Simulation summary

ordered Ga0.5Al0.5Sb (No. 115), iridium-for-aluminum substitution (Ir_Al), alloy with ordered site occupancies / DD-RSH-CAM / distance from the Ir atom to its nearest neighbour, Sb (charge +1) 2.54 Å / displacement of the Ir atom from the lattice site (charge +1) 0.03 Å / distance from the Ir atom to its nearest neighbour, Sb (charge 0) 2.53 Å / displacement of the Ir atom from the lattice site (charge 0) 0.25 Å / distance from the Ir atom to its nearest neighbour, Sb (charge -1) 2.53 Å / displacement of the Ir atom from the lattice site (charge -1) 0.20 Å
AlSb (F-43m), Ir on Al's site / r2SCAN+rVV10 (remark: this charge state isn't settled) / distance from the Ir atom to its nearest neighbour, Sb (charge -2) 2.55 Å / displacement of the Ir atom from the lattice site (charge -2) 0.22 Å